Calculated properties

When P31c Ge<sub>3</sub>N<sub>4</sub> (10-10) on top of P4<sub>1</sub>2<sub>1</sub>2 SiO<sub>2</sub> (100) is calculated with r2SCAN+rVV10, the shortest interatomic distance across the interface is 1.74 angstrom. When Pnma Ni<sub>2</sub>Si (101) on top of P6<sub>3</sub>/mmc Zr (0001) is calculated with r2SCAN+rVV10, the ideal work of separation (W<sub>sep</sub>) is 4.41 J/m², the shortest interatomic distance across the interface is 2.43 angstrom and the work function difference (film minus the substrate) is 0.578 eV.